Simulation summary

HSE06 on r2SCAN geometries run on a-InGaZnO (In:Ga:Zn = 2:1:1), O atom (bonded to 3 In and 1 Zn; 2.39 Å from the defect) at an O vacancy holding two H (charge 0; as two H on metals; the missing O was bonded to 4 In; nearest metals In at 1.9 Å, In at 2.4 Å, In at 2.6 Å, In at 3.5 Å and In at 3.6 Å) (remark: such values missed their lab check; a learned potential made the glass; includes a lasting rearrangement of the glass) finished: quadrupole coupling C_Q of ¹⁷O = -1.09 MHz
HSE06 on r2SCAN geometries run on a-InGaZnO (In:Ga:Zn = 1:3:2), O atom (bonded to 1 In, 1 Ga and 1 Zn; 2.56 Å from the defect) at an O vacancy holding one H (charge +1; as H on metal; the missing O was bonded to 1 Ga and 3 Zn; nearest metals Ga at 1.7 Å, Zn at 2.1 Å, Zn at 2.1 Å, Zn at 2.3 Å and Ga at 3.0 Å) (remark: such values missed their lab check; a learned potential made the glass) finished: quadrupole coupling C_Q of ¹⁷O = 2.12 MHz
HSE06 on r2SCAN geometries run on amorphous-phase InGaZnO₄, O atom (bonded to 3 In; 2.67 Å from the defect) at an O vacancy holding one H (charge -1; as H on metal; the missing O was bonded to 3 In and 1 Ga; nearest metals In at 2.1 Å, In at 2.3 Å, Ga at 2.4 Å, In at 2.6 Å and Ga at 3.7 Å) (remark: such values missed their lab check; a learned potential made the glass; metals trap two of the electrons, and in HSE06 such forms are almost never as stable as charge +1) finished: quadrupole coupling C_Q of ¹⁷O = 6.35 MHz
LAK on r2SCAN geometries run on amorphous indium zinc oxide with an atomic In:Zn ratio of 1:2, O atom (bonded to 4 Zn; 3.03 Å from the defect) at an O vacancy (charge +2; the missing O was bonded to 1 In and 3 Zn; nearest metals In at 2.3 Å, Zn at 2.4 Å, Zn at 2.5 Å, Zn at 2.7 Å and Zn at 3.3 Å) (remark: such values missed their lab check; a learned potential made the glass) finished: quadrupole coupling C_Q of ¹⁷O = 2.28 MHz
LAK on r2SCAN geometries run on a-InGaZnO (In:Ga:Zn = 4:2:3), O atom (bonded to 1 Ga and 3 Zn; 3.40 Å from the defect) at an O vacancy holding one H (charge -1; as H on metal; the missing O was bonded to 3 In; nearest metals In at 1.4 Å, In at 2.1 Å, In at 2.3 Å, Zn at 2.9 Å and Zn at 3.3 Å) (remark: such values missed their lab check; a learned potential made the glass; it may ionize in a larger cell; metals trap two of the electrons, and in HSE06 such forms are almost never as stable as charge +1) finished: quadrupole coupling C_Q of ¹⁷O = -3.61 MHz
HSE06 on r2SCAN geometries run on amorphous indium zinc oxide with an atomic In:Zn ratio of 1:3, O atom (neighbours Zn at 1.97 Å (which has 4 O), Zn at 2.00 Å (4 O), Zn at 2.05 Å (4 O), Zn at 2.16 Å (4 O); 1.97 Å from the defect) at an O vacancy (charge +2; the missing O was bonded to 2 In and 2 Zn; nearest metals Zn at 1.8 Å, Zn at 2.4 Å, In at 2.6 Å, Zn at 2.6 Å and In at 2.7 Å) (remark: such values missed their lab check; a learned potential made the glass) finished: quadrupole coupling C_Q of ¹⁷O = -4.06 MHz, field-gradient asymmetry η = 0.46
HSE06 on r2SCAN geometries run on a-InGaZnO (In:Ga:Zn = 2:2:1), O atom (bonded to 1 In, 1 Ga and 1 Zn; 3.02 Å from the defect) at interstitial H (charge +1; as a hydroxyl; nearest metals Ga at 2.5 Å, In at 2.7 Å, Ga at 2.8 Å, Zn at 2.8 Å and In at 2.9 Å) (remark: such values missed their lab check; a learned potential made the glass) finished: quadrupole coupling C_Q of ¹⁷O = 3.76 MHz
HSE06 on r2SCAN geometries run on amorphous indium zinc oxide with an atomic In:Zn ratio of 1:5, O atom (bonded to 5 Zn at 1.90 to 2.29 Å), defect-free, melt-quenched sample 2 (remark: such values missed their lab check; a learned potential made the glass) finished: quadrupole coupling C_Q of ¹⁷O = 1.39 MHz
LAK on r2SCAN geometries run on amorphous indium zinc oxide with an atomic In:Zn ratio of 1:1, O atom (bonded to 1 In and 2 Zn at 1.90 to 2.08 Å), defect-free, melt-quenched sample 4 (remark: such values missed their lab check; a learned potential made the glass) finished: quadrupole coupling C_Q of ¹⁷O = 3.89 MHz
HSE06 on r2SCAN geometries run on amorphous indium gallium oxide with an atomic In:Ga ratio of 2:1, O atom (bonded to 2 In and 1 Ga; 3.82 Å from the defect) at an O vacancy (charge 0; the missing O was bonded to 1 In and 2 Ga; nearest metals In at 1.7 Å, Ga at 1.8 Å, Ga at 2.5 Å, Ga at 3.3 Å and In at 3.4 Å) (remark: such values missed their lab check; a learned potential made the glass; includes a lasting rearrangement of the glass) finished: quadrupole coupling C_Q of ¹⁷O = 5.80 MHz
LAK on r2SCAN geometries run on amorphous-phase Ga₂O₃, O atom (bonded to 3 Ga; 3.15 Å from the defect) at interstitial H (charge -1; as a hydroxyl; nearest metals Ga at 2.5 Å, Ga at 2.5 Å, Ga at 2.8 Å, Ga at 3.0 Å and Ga at 3.0 Å) (remark: such values missed their lab check; a learned potential made the glass; metals trap two of the electrons, and in HSE06 such forms are almost never as stable as charge +1; includes a lasting rearrangement of the glass) finished: quadrupole coupling C_Q of ¹⁷O = 5.14 MHz
HSE06 on r2SCAN geometries run on amorphous gallium zinc oxide with an atomic Ga:Zn ratio of 5:1, O atom (bonded to 3 Ga at 1.88 to 1.92 Å), defect-free, melt-quenched sample 1 (remark: such values missed their lab check; a learned potential made the glass) finished: quadrupole coupling C_Q of ¹⁷O = 5.73 MHz
DFT (r2SCAN) run on amorphous gallium zinc oxide with an atomic Ga:Zn ratio of 1:2, O atom (bonded to 1 Ga and 3 Zn at 1.89 to 2.06 Å), defect-free, melt-quenched sample 1 (remark: such values missed their lab check; a learned potential made the glass) finished: quadrupole coupling C_Q of ¹⁷O = -2.43 MHz, field-gradient asymmetry η = 0.77
r2SCAN with semicore states run on amorphous indium zinc oxide with an atomic In:Zn ratio of 2:1, O atom (bonded to 3 In and 1 Zn at 2.05 to 2.24 Å), defect-free, melt-quenched sample 1 (remark: such values missed their lab check; a learned potential made the glass) finished: quadrupole coupling C_Q of ¹⁷O = 3.12 MHz
HSE06 on r2SCAN geometries run on a-InGaZnO (In:Ga:Zn = 1:1:4), O atom (bonded to 1 Ga and 3 Zn; 2.79 Å from the defect) at an O vacancy holding one H (charge -1; as H on metal; the missing O was bonded to 4 Zn; nearest metals Zn at 1.1 Å, Zn at 1.6 Å, Zn at 2.2 Å, Zn at 3.2 Å and Zn at 3.3 Å) (remark: such values missed their lab check; a learned potential made the glass; metals trap two of the electrons, and in HSE06 such forms are almost never as stable as charge +1; includes a lasting rearrangement of the glass) finished: quadrupole coupling C_Q of ¹⁷O = -1.00 MHz
HSE06 on r2SCAN geometries run on a-InGaZnO (In:Ga:Zn = 1:4:1), O atom (bonded to 2 Ga and 1 Zn; 3.84 Å from the defect) at interstitial H (charge +1; as a hydroxyl; nearest metals Ga at 2.5 Å, Zn at 2.5 Å, In at 3.0 Å, Ga at 3.4 Å and In at 3.4 Å) (remark: such values missed their lab check; a learned potential made the glass) finished: quadrupole coupling C_Q of ¹⁷O = 5.87 MHz
LAK on r2SCAN geometries run on amorphous indium gallium oxide with an atomic In:Ga ratio of 1:1, O atom (bonded to 1 In and 2 Ga; 3.66 Å from the defect) at interstitial H (charge +1; as a hydroxyl; nearest metals In at 2.6 Å, In at 2.7 Å, Ga at 2.8 Å, In at 2.8 Å and Ga at 2.9 Å) (remark: such values missed their lab check; a learned potential made the glass) finished: quadrupole coupling C_Q of ¹⁷O = 5.37 MHz
HSE06 on r2SCAN geometries run on a-InGaZnO (In:Ga:Zn = 3:1:1), O atom (bonded to 3 In and 1 Zn; 3.90 Å from the defect) at interstitial H (charge +1; as a hydroxyl; nearest metals In at 2.6 Å, In at 2.6 Å, In at 3.0 Å, Ga at 3.2 Å and In at 3.8 Å) (remark: such values missed their lab check; a learned potential made the glass) finished: quadrupole coupling C_Q of ¹⁷O = -2.11 MHz
HSE06 on r2SCAN geometries run on amorphous In-Zn oxide (In:Zn = 5:1), O atom (bonded to 3 In and 1 Zn; to 4 In without the defect; 3.56 Å from the defect) at interstitial H (charge -1; as a hydroxyl; nearest metals In at 2.7 Å, In at 2.8 Å, In at 2.8 Å, In at 2.8 Å and In at 2.9 Å) (remark: such values missed their lab check; a learned potential made the glass; metals trap two of the electrons, and in HSE06 such forms are almost never as stable as charge +1; includes a lasting rearrangement of the glass) finished: quadrupole coupling C_Q of ¹⁷O = -1.49 MHz
DFT (r2SCAN) run on a-InGaZnO (In:Ga:Zn = 4:1:1), O atom (bonded to 2 In and 1 Ga; to 3 In and 1 Ga without the defect; 2.72 Å from the defect) at an O vacancy holding one H (charge +1; as H on metal; the missing O was bonded to 1 In and 2 Ga; nearest metals Ga at 1.8 Å, In at 2.3 Å, Ga at 2.7 Å, In at 3.6 Å and In at 3.6 Å) (remark: such values missed their lab check; a learned potential made the glass; the sign means little, as η is near 1) finished: quadrupole coupling C_Q of ¹⁷O = -3.37 MHz, field-gradient asymmetry η = 0.98
LAK on r2SCAN geometries run on amorphous In-Ga-Zn oxide (In:Ga:Zn = 1:3:6), O atom (bonded to 3 In and 1 Ga; to 2 In and 1 Ga without the defect; 3.18 Å from the defect) at an O vacancy holding two H (charge 0; as two H on metals; the missing O was bonded to 1 In, 1 Ga and 2 Zn; nearest metals Ga at 1.8 Å, Zn at 1.8 Å, Zn at 2.5 Å, In at 2.9 Å and Zn at 3.5 Å) (remark: such values missed their lab check; a learned potential made the glass; includes a lasting rearrangement of the glass) finished: quadrupole coupling C_Q of ¹⁷O = 1.35 MHz
DFT (r2SCAN) run on amorphous indium gallium oxide with an atomic In:Ga ratio of 1:2, O atom (bonded to 3 Ga; 3.58 Å from the defect) at an O vacancy holding one H (charge -1; as H on metal; the missing O was bonded to 4 Ga; nearest metals Ga at 1.7 Å, Ga at 2.0 Å, Ga at 2.2 Å, Ga at 2.2 Å and Ga at 3.3 Å) (remark: such values missed their lab check; a learned potential made the glass; it may ionize in a larger cell; metals trap two of the electrons, and in HSE06 such forms are almost never as stable as charge +1) finished: quadrupole coupling C_Q of ¹⁷O = 6.04 MHz, field-gradient asymmetry η = 0.36
HSE06 on r2SCAN geometries run on amorphous indium gallium oxide with an atomic In:Ga ratio of 3:1, O atom (bonded to 3 In and 1 Ga; 2.62 Å from the defect) at an O vacancy holding two H (charge 0; as two H on metals; the missing O was bonded to 1 In and 2 Ga; nearest metals Ga at 1.9 Å, Ga at 2.0 Å, In at 2.3 Å, In at 3.2 Å and Ga at 3.2 Å) (remark: such values missed their lab check; a learned potential made the glass; the sign means little, as η is near 1) finished: quadrupole coupling C_Q of ¹⁷O = 2.23 MHz
HSE06 on r2SCAN geometries run on a-InGaZnO (In:Ga:Zn = 3:1:2), O atom (bonded to 1 In, 1 Ga and 2 Zn at 1.90 to 2.17 Å), defect-free, melt-quenched sample 2 (remark: such values missed their lab check; a learned potential made the glass) finished: quadrupole coupling C_Q of ¹⁷O = -3.10 MHz
LAK on r2SCAN geometries run on amorphous Ga-Zn oxide (Ga:Zn = 2:1), O atom (bonded to 3 Ga at 1.86 to 1.91 Å) (the lower in coupling of 2 such), defect-free, quenched sample 2 (remark: such values missed their lab check; a learned potential made the glass) finished: quadrupole coupling C_Q of ¹⁷O = 4.81 MHz
DFT (r2SCAN) run on a-InGaZnO (In:Ga:Zn = 1:2:1), O atom (bonded to 1 Ga and 2 Zn at 1.83 to 2.00 Å), defect-free, melt-quenched sample 4 (remark: such values missed their lab check; a learned potential made the glass) finished: quadrupole coupling C_Q of ¹⁷O = 4.03 MHz, field-gradient asymmetry η = 0.79